Simulation summary

NH4Gd(C2O4)2·H2O (P2/c) / r²SCAN+rVV10 / electron effective mass: 2.80 m0
Nd3IrO7 (Pm) / r²SCAN / electron effective mass: 15.00 m0
NaOsOCl4 (C2/m) / r²SCAN+rVV10 / electron effective mass: 5.50 m0
K2EuTa5O15 (Pbam) / r²SCAN / electron effective mass: 29.00 m0
Rb2LiAlH6 (P-3m1) / r²SCAN / electron effective mass: 0.46 m0
Li3Mg5GeBi3 (R3m) / r²SCAN+rVV10 / electron effective mass: 0.30 m0
SrLaO2At (P21/m) / r²SCAN+rVV10 / electron effective mass: 0.33 m0
Na5AgGe2S7 (C2/c) / r²SCAN / electron effective mass: 0.41 m0
TmCdInCl6 (P-31c) / r²SCAN+rVV10 / electron effective mass: 0.71 m0
C24H26Cl2N4O12 (P2/c) / r²SCAN+rVV10 / electron effective mass: 7.30 m0
Cu2FeGeTe4 (I-42m) / r²SCAN+rVV10 / electron effective mass: 0.94 m0
Cs2KPb2Cl7 (I4/mmm) / r²SCAN+rVV10 / electron effective mass: 0.44 m0
Sr2PaO4 (Pbam) / r²SCAN / electron effective mass: 0.72 m0
α-quartz-type gallium arsenate / r²SCAN / electron effective mass: 0.44 m0
Mn2IBrCl2 (R3m) / r²SCAN+U+rVV10 / electron effective mass: 1.80 m0
Tl2PaBr4Cl2 (C2/m) / r²SCAN+rVV10 / electron effective mass: 6.50 m0
KCdSbCl6 (P312) / r²SCAN+rVV10 / electron effective mass: 1.40 m0
LiInF4 (Pbcn) / r²SCAN / electron effective mass: 0.59 m0
MnRh2Te4 (Fd-3m) / r²SCAN+rVV10 / electron effective mass: 0.54 m0
Cu2CrS4 (P-42m) / r²SCAN+rVV10 / electron effective mass: 2.60 m0
Cu2MnGeTe2S2 (C2) / r²SCAN / electron effective mass: 0.33 m0
Mg2InTaO6 (R3) / r²SCAN / electron effective mass: 1.20 m0
Fe3TeO8 (P2) / r²SCAN+U / electron effective mass: 1.00 m0
NaIn2CrCl6 (P21/c) / r²SCAN+U+rVV10 / electron effective mass: 2.80 m0